DFT results

La2RuPd [P4/mmm]
functional: GGA-PBEsol
computed energy band gap: 0.00 eV

CoHgC4N4Se3S [P1], keeping the CdHgC4N4Se3S lattice
functional: GW (G₀W₀@HSE06)
computed energy band gap: 3.97 eV

B3N2P [C222]
functional: r²SCAN
computed energy band gap: 1.69 eV

MgCdO2 [R-3m]
functional: PBE0
computed energy band gap: 3.56 eV

CaGe3S4 [Pm], under biaxial strain of +2.4% in the (010) plane
functional: HSE
computed energy band gap: 1.18 eV

SrZn2InGa [I4mm]
functional: HSE
computed energy band gap: 0.00 eV

Rb4ClBr3 [Pm-3m], +1.2% uniaxial strain along [110]
functional: GGA-PBEsol
computed energy band gap: 4.33 eV

BeZnSe2 [I-42d]
functional: GW (G₀W₀@HSE06)
computed energy band gap: 4.18 eV